Computed values

Formula; Space group; System; Functional; Result
trigonal ordered Sn₀.₅Ge₀.₅S₀.₂₅Se₁.₇₅; P3m1, trigonal; neutral Se-site vacancy (site 6 of 7), 36-atom cell; TASK; theoretical occupied-unoccupied gap 0.178 eV
triclinic W₂SnS₄Se₂; P1, triclinic; substitutional Cl on the S site (site 4 of 4), 1 in 16; r2SCAN+rVV10; substitution energy -0.07 eV